DFT results

At the r2SCAN meta-GGA level, DyInMg (P-62m) shows an electron phonon coupling lambda of 0.09, a three lowest branches share of lambda of 21 %, a superconducting temperature without 4f moments of 0.00 K, a superconducting temperature anisotropic without 4f moments of 0.00 K, a Sommerfeld coefficient with phonon enhancement of 0.98 mJ/(K² mol of formula units) and a states of both spins at Fermi level of 0.13 per eV per atom.